Simulation summary

When BiO4Rb2Sb (#5) is calculated with r2SCAN shifted to the HSE06 gap, the index of refraction for b-polarized light (589 nm) is 1.91, the refractive index at 589 nm nearly normal to the bc plane is 1.97 and the refractive index (589 nm, 8° from c) is 2.10.
When Tl4Mg3SnF12 (Im-3m) is calculated with DFT-r2SCAN, the distance to the convex hull is 55 meV atom⁻¹, the cohesive energy E_c is 4.17 eV/atom, the theoretical density is 6.80 g/cm^3 and the E_form (SOC) is -2.765 eV/atom.
We ran DFT-r2SCAN on Cs2PbF5 (Immm) and found that its lightness (L*) is 25, its color coordinate a* is 3, its b* (CIELAB color) is -4 and its CIELAB chroma C* is 5.
We ran DFT-r2SCAN on CaGaInSc (#99) and found that its volume-normalised absorption cross-section of a small spherical particle in water over 400–700 nm is 16 μm²/μm³ and its volume-normalised absorption cross-section of a small spherical particle in water over 700–1350 nm is 5.7 μm²/μm³.